Simulation summary

We ran PBEsol on GeSiO4 in #150 ((0001)-plane biaxial strain: +1%) and found that its energy relative to the unstrained cell is 0.546 meV/atom and its mean in-plane stress, positive in tension is 0.616 GPa.
When InVO4 in I41/a (+1.5% uniaxial strain along [110], other dimensions held) is calculated with mBJ, the calculated smallest direct gap is 2.806 eV.
We ran PBE on TiMoCN in #156 and found that its density of states within about 0.2 eV of the Fermi level is 0.370 states/eV per atom.
When PdNiGeSi in #31 ((001)-plane biaxial strain: +0.8%) is calculated with PBEsol, the longest distance from Ge to its first shell of neighbours is 2.819 Å and the strain normal to the (001) plane is -0.825 %.
We ran GFN1-xTB (tight binding) on Mo4SeS7 in #8 ((001)-plane biaxial strain: +0.75%) (remark: doubtful: it relaxed to a cell whose proportions differ from the given one's by over 8%) and found that its volume is 18 Å³/atom.
We ran PBE on SrCaRu2O6 in Imm2 and found that its net magnetic moment is 0.3 μB/atom.
When ε-Ag3Sn in #59 ((001)-plane biaxial strain: -0.75%) is calculated with PET-OMAD-S (machine-learned potential), the energy relative to the unstrained cell is 0.701 meV/atom and the mean in-plane stress, positive in tension is -0.836 GPa.
We ran PBEsol on Ag4TeO5 in #2 (under biaxial strain of +2% in the (010) plane, other dimensions fixed) and found that its mean distance to the nearest neighbour is 2.063 Å, its shortest distance from Ag to its first shell of neighbours is 2.085 Å and its longest distance from Ag to its first shell of neighbours is 2.558 Å.
When Cu4C2N3F3 in #189 is calculated with r²SCAN+D4 (remark: doubtful), the density of states within about 0.4 eV of the Fermi level is 0.502 states/eV per atom.
We ran MEAM (force field) on Nb4C3 in R-3m (-1.5% uniaxial strain along [11-20], other dimensions held) and found that its energy relative to the unstrained cell is 4.132 meV/atom and its uniaxial stress, positive in tension is -6.906 GPa.
We ran r²SCAN+rVV10 on rhenium hexachloride (ReCl6) in #148 and found that its lattice constant a is 5.930 Å, its lattice constant c is 16.24 Å, its density is 4.018 g/cm³, its mean distance to the nearest neighbour is 2.284 Å, its shortest distance from Cl to its first shell of neighbours is 2.284 Å and its longest distance from Cl to its first shell of neighbours is 2.284 Å.
We ran r2SCAN on SrCa2Pd3O6 in P2/m (on the lattice of SrCa2Cu3O6) and found that its density of states within about 0.4 eV of the Fermi level is 0.229 states/eV per atom.
When Ge3Si in #31 (uniaxially strained by +1.5% along [001], zero transverse strain) is calculated with Tersoff (force field), the energy relative to the unstrained cell is 2.423 meV/atom and the uniaxial stress, positive in tension is 2.345 GPa.
When Li3Zn in #225 (lattice parameters set to Li3Au values) is calculated with PBEsol (remark: doubtful), the mean distance to the nearest neighbour is 2.689 Å and the mean distance from the Zn site to its 8 nearest neighbours is 2.689 Å.
We ran LDA on IrPt2NiSi4 in #6 and found that its formation energy is -0.7 eV/atom.
When smithsonite (zinc carbonate) is calculated with r2SCAN, the hole mass (harmonic mean over directions) is 1.661 m_e.
We ran PBE on MnZnSeTe in #156 (remark: not the ground state) and found that its volume is 22 Å³/atom.
We ran AM05 on NaBiSeTe in #156 and found that its hole mass (harmonic mean over directions) is 0.335 m_e.
When B2NAs in Imm2 is calculated with r2SCAN (remark: doubtful: it includes the strain energy of another functional's geometry), the formation energy is 0.3 eV/atom.
We ran LDA on Pd6SiGe2 in #143 ((0001)-plane biaxial strain: +1.6%) and found that its density of states within about 0.2 eV of the Fermi level is 0.225 states/eV per atom.
We ran Tersoff (force field) on GeSi3 in R3m (-2% biaxial strain in the (0001) plane) and found that its lowest optical phonon at the zone centre (negative if imaginary) is 149.0 cm⁻¹.
When LaZn3Si2 in P6/mmm is calculated with r2SCAN, the density of states within about 0.2 eV of the Fermi level is 0.421 states/eV per atom.
We ran GLLB-SC on ScGe2SbTe5 in #156 (+1.5% [1-100]/[0001] shear strain) and found that its calculated smallest direct gap is 0.779 eV.
When cubic YSn3 (uniaxial strain ∥ [111]: -2.4%) is calculated with PBEsol (remark: doubtful), the density of states within about 0.2 eV of the Fermi level is 0.484 states/eV per atom.